Computed values

At the rev-vdW-DF2 level, the decomposition of adsorbed SiCl₃N(C(CH₃)(NCH₃))(CH₃) to adsorbed SiCl₂N(C(CH₃)(NCH₃))(CH₃) and adsorbed Cl over the Co/Si-terminated (110) surface of CoSi₂ (remark: not checked against measurements; a lower, chelated state may have been missed) shows a reaction energy for separately adsorbed reactants and products of -1.54 eV.
According to r2SCAN ΔSCF, Ga on Ge's site next to a vacancy of Ge in diamond-cubic Ge [Fd-3m] (at the measured lattice, charge -3, atom: Ga with 3 Ge at 2.42 to 2.43 Å, part of the defect) (remark: such values missed their lab check, which had only other elements; one k-point can split like atoms by about 0.3 eV) has a Ga 2p initial-state CLS vs. Ga_Ge (q = -1) of 0.26 eV.
At the RPBE ΔSCF on r2SCAN+rVV10 geometries level, a C atom (in C7H9; bonded to H and 2 C, and to Ru of the surface; one of 4 alike) of the adsorbed product of the step Ru(EtCp)2 → Ru(EtCp)* + EtCp* on Ru(0001) (clean surface) (areal coverage of 0.99 per square nanometer) (remark: not checked against measurements; the product may have lower forms) shows a core-level C 1s binding-energy shift (relative to C bonded to H, 2 C and Ru in gaseous Ru(EtCp)2, the lower in binding energy of 2 such, after adding the adsorbate-free surface's work function) of -0.80 eV.
According to r2SCAN-D4/SMD//B3LYP-D4 with no outer waters, the aqueous conversion of [NbO(C2H3O2)(OH)2(H2O)2] (distorted octahedral, singlet, ligand bound by 1 carboxyl O) to [NbO(C2H3O2)(OH)2(H2O)] (octahedral, singlet, ligand bound by 2 carboxyl O) (balanced by liquid water; ligand, in any protonation state: acetate) (remark: not checked against measurements) has a standard free energy change ΔG° at 25 °C of -0.9 kJ mol⁻¹.
According to RPBE-D3(0) on r2SCAN+rVV10 geometries, one Si guest atom on suspended monolayer graphene with a six-vacancy pore (one ring) (remark: barely checked against measurements) has a binding energy E_b at the lowest-energy site (with respect to the isolated atom, positive for binding) of 6.93 eV and a relative stability vs an adatom on the pristine sheet at the deepest site (negative = more stable) of -6.50 eV.
At the r2SCAN level, cleavage along the (110) plane of tetragonal barium titanium oxide (BaTiO₃) [P4mm] (tetragonal perovskite structure, a cut that shares one atomic plane's atoms between the two sides, with O outermost on both sides, reconstructed in a cell of 6.96 × 6.96 Å at 107°) (remark: not checked against measurements; in r2SCAN the structure is unstable, or nearly so, even before it's strained; may depend on the slab's thickness) shows a relaxed cleavage energy (sum over both faces, most stable structure found in r2SCAN) of 2.28 J/m².
At the binary-encounter-Bethe (BEB) theory on Hartree-Fock orbitals with an ωB97M-V threshold level, gaseous VBr2 (name: vanadium dibromide) (remark: not checked against measurements) shows a 10 eV total electron ionisation (EI) cross-section of 0.0379 Å², a 12 eV total electron ionisation (EI) cross-section of 0.477 Å², a 15 eV total electron ionisation (EI) cross-section of 2.58 Å², a 20 eV total electron ionisation (EI) cross-section of 5.57 Å², a 30 eV total electron ionisation (EI) cross-section of 8.90 Å² and a 50 eV total electron ionisation (EI) cross-section of 11.1 Å².
According to r2SCAN ΔSCF on r2SCAN+rVV10 geometries, a C atom (bonded to H, 2 C and Pt, and to W of the surface) of intact adsorbed Pt(MeCp)Me3 on bare W(110) (coverage 0.88 per nm²) (remark: its lab check passed, but had no case like this; partly dissociated, with a bond stretched by over 18%; at best metastable, as a reacted form is lower) has a C 1s core-level binding energy relative to E_F (calibrated against one experimental peak) of 284.11 eV.
According to HSE06 on r2SCAN geometries, an O atom (bonded to 2 In and 1 Ga; to 2 In, 1 Ga and 1 Zn without the defect; 2.61 Å from the defect) at an O vacancy holding one H (charge -1; as H on metal; the missing O was bonded to 1 In, 1 Ga and 2 Zn; nearest metals In at 2.0 Å, Zn at 2.0 Å, Zn at 2.1 Å, Ga at 2.2 Å and Zn at 3.4 Å) in amorphous 1:1:2 indium-gallium-zinc oxide (remark: such values missed their lab check; a learned potential made the glass; metals trap two of the electrons, and in HSE06 such forms are almost never as stable as charge +1) has an oxygen-17 quadrupolar coupling C_Q of 4.41 MHz.
At the r2SCAN+rVV10//rev-vdW-DF2 level, the reaction Ti(CH3)Cl3* → Ti(CH3)Cl2* + Cl* on Si-terminated C54-TiSi2(111) precovered with 3.7 N(CH3)2 per nm² (1.36 nm² cell) (remark: the same calculation in rev-vdW-DF2 missed its lab check on clean surfaces' barriers; the barrier may be far too high, as the path may not begin at the reactant's lowest pose; the saddle has no imaginary mode on a rigid slab; the surface itself rearranges; the layer rearranges into a higher form than its reference, and a lower one may exist; it binds differently on the clean surface) shows a change in transition-state energy from the clean surface, with both energies relative to the gas of 1.01 eV.
At the LAK on r2SCAN geometries level, an In atom (bonded to 6 O; 3.94 Å from the defect) at an O vacancy holding two H (charge +2; as one H on metal and a hydroxyl; the missing O was bonded to 2 In and 2 Ga; nearest metals Ga at 1.9 Å, In at 2.2 Å, In at 2.3 Å, Ga at 3.3 Å and Ga at 3.5 Å) in amorphous In-Ga mixed oxide with a molar In-to-Ga ratio of 2:1 (remark: such values missed their lab check, which had only other elements; a learned potential made the glass) shows a ¹¹⁵In quadrupole coupling C_Q (eQV_zz/h) of 301 MHz.
At the r2SCAN level, an N vacancy with added H near the interface of pseudomorphic Al0.25Ga0.75N on GaN(0001) (1.0 Å into the Al0.25Ga0.75N from interface 1, the Ga face, (0001), of GaN against Al0.25Ga0.75N) (remark: one site in one model; the passivant doesn't stay bonded at the defect; the same calculation in HSE06 missed its lab check) shows a +2/0 CTL relative to the GaN VBM of 1.75 eV.
According to r2SCAN ΔSCF on HSE06 geometries, an Al atom (bonded to 4 O at 1.75 to 1.99 Å; 3.8 Å from the defect's centre; 2.9 Å into the amorphous Al2O3 from the interface) at an O vacancy with added F (charge +1; 0.9 Å into the amorphous Al2O3 from the interface) in a stack of Al₂O₃ on InGaZnO₄ (both amorphous) (remark: atoms' shifts narrowly missed their lab check; one small model of the interface; includes a wider rearrangement of the stack; atoms move off their sites; the frozen core made Al's shifts 12% off in test molecules) has an Al 2p CLS vs. the same atom with the defect absent of 1.08 eV.
At the r2SCAN molecular dynamics level, one impact of a neutral 25 eV Ar atom on reconstructed a-Al₂O₃ surface with F (0° incidence, targeted 0.1 Å from the highest atom, which is F, passing 0.07 Å from F 1.3 Å over the top and 0.98 Å from Al level with the top, 0 K slab, z positive into the surface from the host's highest atom) (remark: one trajectory, not a mean; a learned potential made the glass) shows a projectile depth after 100.9 fs of -0.71 Å, a projectile depth after 142.9 fs of -0.32 Å, a projectile depth after 181.9 fs of -0.67 Å, a projectile depth after 237.7 fs of -1.89 Å and a projectile depth after 264.7 fs of -2.53 Å.
At the r2SCAN on r2SCAN+rVV10 geometries level, intact adsorbed HfBr4 on OSiMe3- and OH-terminated amorphous SiO₂ (2.1 and 2.1 per nm², respectively) (areal coverage of 0.69 per square nanometer) (remark: one small patch, and a learned potential made the glass; the surface is metastable, as it has a lower form) shows a vacuum-level shift upon adsorption (vs. the adsorbate-free surface) of 0.75 eV.
According to r2SCAN+rVV10//rev-vdW-DF2, HCOOH* dissociation into HCOO* + H* on the Rh(111) surface at an acac coverage of 1.3 nm⁻² (1.57 nm² cell, acac: acetylacetonate) (remark: the same calculation in rev-vdW-DF2 missed its lab check on clean surfaces' barriers; the slab's lower magnetic state isn't used) has an energy barrier for the surface reaction from the adsorbed initial state of 0.45 eV and a reverse activation barrier from the separately adsorbed products of 1.27 eV.
At the LAK on r2SCAN geometries level, In2O3 (Ia-3) with Se on 6.25% of the In sites (1.9×10²¹ cm⁻³) (periodic array of neutral dopants, site beside 6 O, at the undoped r2SCAN lattice, site symmetry 1, no spin-orbit coupling) (remark: not checked against measurements; another form is close in energy, and other methods may prefer it) shows an energy shift upon doping of the lowest component of the split valence band maximum of -0.222 eV, a lowest-sublevel spectral weight of the split valence band edge E_v of 12 %, a shift caused by doping in the second lowest of the levels split from the top of the valence band of 0.016 eV and a share of the valence-band-edge spectral weight in the second-lowest split level of 46 %.
According to rev-vdW-DF2, NH₂NH adsorbed on CO-precovered Mo(110) with 7.1 CO per nm² (periodic surface cell of 1.12 square nanometres) (remark: this method missed its lab check on clean surfaces) has a ΔE_f [NH₃(g)/H₂(g) reference] of -0.61 eV and a ΔΔE_ads vs. clean surface (positive = weaker binding) of -0.23 eV.
According to optB88-vdW//rev-vdW-DF2, the reaction hfac* + HI* → Hhfac* + I* on Cu(111) (Hhfac: hexafluoroacetylacetone (enol), hfac: hexafluoroacetylacetonate) (remark: not checked against measurements) has a reaction energy for separately adsorbed reactants and products of -1.44 eV.
At the PBEsol on rescaled r2SCAN geometries level, a freestanding (010) thin film (t = 3 nm) of orthorhombic nickel silicide (NiSi) [Pnma] (18 atomic planes, ordered array of 3.5 N adatoms per nm² on the upper surface, at 300 K, current flow in the [001] direction) (remark: not checked against measurements) shows a G_ball/W (ΔE_F = -0.2 eV) of 13.1 G₀/nm, a G_ball/W (ΔE_F = -0.1 eV) of 13.7 G₀/nm, a G_ball/W (ΔE_F = +0.1 eV) of 14.0 G₀/nm and a G_ball/W (ΔE_F = +0.2 eV) of 14.7 G₀/nm.
At the r2SCAN+rVV10 level, HNMe2 adsorbed on β-Si3N4(0001) with 6.0 Cl and 6.0 NH per nm² (coverage 0.67 per nm², intact) shows a deformation energy of the surface of 0.00 eV, an E(adsorbate in adsorbed geometry) − E(relaxed free adsorbate) of 0.00 eV, an adsorbate-surface interaction energy relative to the deformed fragments of -0.30 eV and an E_ads,nl (nonlocal dispersion part of the adsorption energy) of -0.18 eV.
According to r2SCAN+rVV10 on rev-vdW-DF2 geometries, an ordered monolayer of the thiol C4H10S (R-SH → RS* + ½ H2, R = butyl) on bare RuAl(110) surface (remark: not checked against measurements; r2SCAN+rVV10's magnetism here may be an artefact; a small difference, which magnifies errors) has a differential reaction energy per molecule from 3.19 to 3.99 molecules/nm² (negative = favorable) of -2.6 eV and a differential reaction energy per molecule from 3.99 to 5.32 molecules/nm² (negative = favorable) of -1.7 eV.
According to r2SCAN, a Ga-on-Sb antisite defect adjacent to substitutional Te on the Sb site in cubic GaSb (q = -1) (remark: such values missed their lab check, which had only other elements; one k-point can split like atoms by about 0.3 eV) has an initial-state Ga 2p core-level binding energy shift relative to the pristine crystal for an atom 1.5 Å from the defect center of -0.41 eV, an initial-state Ga 2p core-level binding energy shift relative to the pristine crystal for an atom 2.2 Å from the defect center of -1.68 eV, an initial-state chemical shift of the Ga 2p binding energy with respect to the defect-free host, averaged over 2 atoms located 3.2 Å from the center of the defect of -0.74 eV, an initial-state chemical shift of the Ga 2p binding energy with respect to the defect-free host, averaged over 2 atoms located 3.5 Å from the center of the defect of 0.17 eV, an initial-state chemical shift of the Sb 3d binding energy with respect to the defect-free host, averaged over 4 atoms located 3.7 Å from the center of the defect of -0.23 eV and an initial-state Ga 2p core-level binding energy shift relative to the pristine crystal for an atom 4.4 Å from the defect center of -0.73 eV.
According to ωB97M-V/SMD//B3LYP-D4, the acid hydrolysis of the Si-H bond of Si(GeH₃)₃-H (a cluster model of SiGe) with H₃O⁺ in aqueous solution (1 M etchant, +3 explicit H2O, direct reaction, no adduct formed) (remark: this method missed its lab check; probably too high, as the hydronium must stay beside the bond) has an electronic energy of the reactant complex relative to the isolated reactants of -29.2 kJ mol⁻¹, a transition-state electronic energy relative to separated reactants, Si-O bond making, Si-H scission and 3 H transfers of 85.5 kJ mol⁻¹ and an electronic energy of the product complex relative to the isolated reactants of -40.5 kJ mol⁻¹.
At the harmonic transition-state theory on r2SCAN+rVV10//rev-vdW-DF2 level, the reaction CuCl* + Al* → AlCl* + Cu* on Al/Cu-terminated θ-CuAl2(101) (remark: the same calculation in rev-vdW-DF2 missed its lab check on barriers) shows a log10 of the forward rate constant in s⁻¹ at 200 °C, per site at unit coverages of 5.9, a log10 of the forward rate constant in s⁻¹ at 300 °C, per site at unit coverages of 7.1, a log10 of the forward rate constant in s⁻¹ at 400 °C, per site at unit coverages of 7.9 and a log10 k_b (s⁻¹ per site, unit coverages) at 300 °C of 6.3.
At the r2SCAN with a full core hole level, an O atom (neighbours Zn at 1.82 Å (which has 3 O), Zn at 1.98 Å (4 O), Zn at 2.03 Å (4 O), Zn at 2.03 Å (4 O); 3.03 Å from the defect) at an O vacancy (charge +2; the missing O was bonded to 5 Zn; nearest metals Zn at 2.3 Å, Zn at 2.3 Å, Zn at 2.4 Å, Zn at 2.6 Å and Zn at 2.7 Å) in amorphous Ga-Zn mixed oxide with a molar Ga-to-Zn ratio of 1:5 (spectrum broadened by 1 eV, photon energies calibrated using the experimental ZnO peak) (remark: not checked against measurements; a learned potential made the glass; includes a lasting rearrangement of the glass) shows an absolute height of the 1st of 4 peaks in the oxygen K-edge absorption spectrum of 1.01 Mb, an O K-edge XAS peak cross-section (peak 2 of 4) of 0.87 Mb, a peak absorption cross section σ_peak at the oxygen K edge (3rd peak out of 4) of 0.50 Mb and an O K-edge XAS intensity at the top of peak 4 of 4 (as a cross section) of 0.56 Mb.
According to binary-encounter-Bethe (BEB) theory on Hartree-Fock orbitals with an ωB97M-V threshold, gaseous WCl5(NMe3) (name: pentachloro(trimethylamine)tungsten) (remark: not checked against measurements; its ionization threshold is unsure) has a 10 eV total electron ionisation (EI) cross-section of 0.143 Å², a 12 eV total electron ionisation (EI) cross-section of 0.407 Å², a 15 eV total electron ionisation (EI) cross-section of 2.84 Å², a 20 eV total electron ionisation (EI) cross-section of 9.43 Å², a 30 eV total electron ionisation (EI) cross-section of 19.0 Å² and a 50 eV total electron ionisation (EI) cross-section of 27.1 Å².
According to rev-vdW-DF2, IrF adsorbate on the Si-terminated (011) surface of IrSi (axis setting b < a < c) precovered with 10.2 F atoms per nm² (periodic surface cell of 1.57 square nanometres) (remark: the surface itself rearranges; the layer rearranges into a lower form than its reference; the search may have missed a lower arrangement of the layer; may include a further rebuilding of the surface) has a minimum bond length from adsorbed-species iridium to surface silicon of 2.30 Å, a shortest bond between an Ir atom of the adsorbate and an Ir atom of the surface of 2.52 Å and a d_Ir–F of the adsorbed species of 1.88 Å.
According to rev-vdW-DF2, HCOOH* dissociation to HCOO* + H* on CO/Ir(211) with 9.1 CO species/nm² (periodic surface cell of 1.09 square nanometres) (remark: this method missed its lab check on clean surfaces' barriers; any barrier to entering the layer is left out) has an E_TS − E(gas-phase reactant) of -0.13 eV.
According to HSE06, a S-vacancy complex in diamond (C) (ground-state configuration in each charge state) has a lowest eigenvalue of the elastic dipole tensor in charge state 0 (positive for lattice expansion) of -29.8 eV, a middle principal value of the elastic dipole tensor P_ij at q = 0 (positive = expands the crystal) of 19.1 eV and an elastic dipole tensor, max. principal value (q = 0, > 0 for expansion) of 19.1 eV.
According to HSE06 ΔSCF, an O atom (bonded to 2 Si at 1.62 to 1.66 Å with an angle of 155°; 2.9 Å from the defect's centre; 0.4 Å into the amorphous SiO2 from the interface) at a Si dangling bond (backed by two O and one Si) with added NH2 (charge 0; 1.7 Å into the amorphous SiO2 from the interface) in a stack of SiO₂ film on the Si(110) substrate (remark: atoms' shifts narrowly missed their lab check; one small model of the interface) has a ΔBE(O 1s) vs. the interior mean of defect-free amorphous SiO₂ of -0.73 eV.
According to rev-vdW-DF2, solid In2(C5H10N)2(Me)4 (C5H10N has SMILES [NH-]C1CCCC1) (molecular crystal, space group P21, hypothetical packing copied from the Al analogue) (remark: the real compound may be bridged, and far less volatile) has a volumetric mass density of 1.708 g/cm^3, a lattice parameter along the unique axis of 12.302 Å and a lowest optical phonon frequency at q = 0 of 25 cm^-1.